First-principles data

PBEsol ΔSCF on r2SCAN+rVV10 geometries predicts that a surface O atom (bonded to H and 2 La, and to Ta of the adsorbate; 0.1 Å above the adsorbate-free surface's top heavy atom) beside the adsorbed product of the step O-Ta(NtBu)(NEt2)2* + H2O → O-Ta(NtBu)(NEt2)(OH)* + HNEt2 (earlier: Ta(NtBu)(NEt2)3 binds at O-H and loses NEt2 as HNEt2) on hydroxylated (0001) surface of hexagonal La2O3 with 10.0 OH groups per nm² (coverage 0.83 per nm²) (remark: its lab check passed, but had no case like this; one of several forms of this termination; the surface is metastable, as it has a lower form; the substrate's O line converged slowly; the product may have lower forms; a little less sure, as it converged slowly) has a core-level O 1s binding-energy shift (relative to the substrate's own line) of 2.41 eV.